Simulation summary

When tetragonal BaAu4Al4 [P4_2/nmc, tetragonal] is calculated with r²SCAN, the Ba 5p orbital occupancy per atom is 6.0, the band center ε_5p − EF of occupied Ba states is -13.63 eV, the Au 5d orbital occupancy per atom is 9.6, the band center ε_5d − EF of occupied Au states is -5.40 eV, the Al 3p orbital occupancy per atom is 2.4 and the band center ε_3p − EF of occupied Al states is -3.52 eV.
When rhombohedral C8H24As6BiN2RbS12 [R-3, rhombohedral] is calculated with r2SCAN+rVV10, the C 2p orbital occupancy per atom is 3.1, the band center ε_2p − E_VBM of occupied C states is -6.44 eV, the As 4s orbital occupancy per atom is 1.8, the band center ε_4s − E_VBM of occupied As states is -10.15 eV, the As 4p orbital occupancy per atom is 2.3 and the band center ε_4p − E_VBM of occupied As states is -3.48 eV.
We ran r2SCAN+rVV10 on monoclinic C6H13O3PSe [Cc, monoclinic] and found that its C 2p orbital occupancy per atom is 3.0, its band center ε_2p − E_VBM of occupied C states is -4.50 eV, its H 1s orbital occupancy per atom is 0.7, its band center ε_1s − E_VBM of occupied H states is -4.83 eV, its P 3p orbital occupancy per atom is 1.4 and its band center ε_3p − E_VBM of occupied P states is -5.67 eV.
We ran r²SCAN on orthorhombic Sc5Ag4Si6 [Immm, orthorhombic] and found that its Sc 3d orbital occupancy per atom is 1.9, its band center ε_3d − EF of occupied Sc states is -2.24 eV, its Ag 4d orbital occupancy per atom is 9.7, its band center ε_4d − EF of occupied Ag states is -6.12 eV, its Si 3p orbital occupancy per atom is 3.3 and its band center ε_3p − EF of occupied Si states is -3.60 eV.
We ran r²SCAN on monoclinic ordered Ba1.75Sr1.25WN4 [P2_1, monoclinic] and found that its Ba 5p orbital occupancy per atom is 6.0, its band center ε_5p − E_VBM of occupied Ba states is -11.91 eV, its W 5d orbital occupancy per atom is 3.9, its band center ε_5d − E_VBM of occupied W states is -2.89 eV, its N 2p orbital occupancy per atom is 4.4 and its band center ε_2p − E_VBM of occupied N states is -1.52 eV.
We ran r²SCAN on Ti2IrPd2PtAl2 [P-4m2] and found that its Ti 3d orbital occupancy per atom is 2.8, its band center ε_3d − EF of occupied Ti states is -2.87 eV, its Ir 5d orbital occupancy per atom is 8.1, its band center ε_5d − EF of occupied Ir states is -3.56 eV, its Pd 4d orbital occupancy per atom is 9.3 and its band center ε_4d − EF of occupied Pd states is -4.04 eV.
When monoclinic Tl4SnSe4 [P2_1/c, monoclinic] is calculated with r2SCAN+rVV10, the Tl 6s orbital occupancy per atom is 1.8, the band center ε_6s − E_VBM of occupied Tl states is -4.46 eV, the Tl 6p orbital occupancy per atom is 1.0, the Sn 5s orbital occupancy per atom is 1.2, the band center ε_5s − E_VBM of occupied Sn states is -7.93 eV and the Sn 5p orbital occupancy per atom is 2.0.
We ran r²SCAN on Ti2PdCu2Zn2 [R-3m] and found that its Ti 3d orbital occupancy per atom is 3.1, its band center ε_3d − EF of occupied Ti states is -1.71 eV, its Pd 4d orbital occupancy per atom is 9.4, its band center ε_4d − EF of occupied Pd states is -3.34 eV, its Cu 3d orbital occupancy per atom is 9.7 and its band center ε_3d − EF of occupied Cu states is -3.33 eV.
When orthorhombic Mn6Co5Pt [Immm, orthorhombic] is calculated with r²SCAN, the Mn 3d orbital occupancy per atom is 5.7, the band center ε_3d − EF of occupied Mn states is -2.12 eV, the Co 3d orbital occupancy per atom is 7.9, the band center ε_3d − EF of occupied Co states is -1.72 eV, the Pt 5d orbital occupancy per atom is 9.0 and the band center ε_5d − EF of occupied Pt states is -4.08 eV.
We ran r²SCAN on orthorhombic Mg5TaIr6 [Immm, orthorhombic] and found that its Ta 5d orbital occupancy per atom is 3.9, its band center ε_5d − EF of occupied Ta states is -3.66 eV, its Ir 5d orbital occupancy per atom is 8.4 and its band center ε_5d − EF of occupied Ir states is -2.47 eV.
We ran r²SCAN on Y2PdSn [Amm2] and found that its Y 4d orbital occupancy per atom is 1.9, its band center ε_4d − EF of occupied Y states is -1.87 eV, its Pd 4d orbital occupancy per atom is 9.3, its band center ε_4d − EF of occupied Pd states is -3.12 eV, its Sn 5s orbital occupancy per atom is 1.3 and its band center ε_5s − EF of occupied Sn states is -7.62 eV.
We ran r²SCAN on orthorhombic K3BS3O12 [Ibca, orthorhombic] and found that its K 3p orbital occupancy per atom is 6.0, its band center ε_3p − E_VBM of occupied K states is -10.91 eV, its B 2p orbital occupancy per atom is 1.1, its band center ε_2p − E_VBM of occupied B states is -7.80 eV, its S 3p orbital occupancy per atom is 1.3 and its band center ε_3p − E_VBM of occupied S states is -6.33 eV.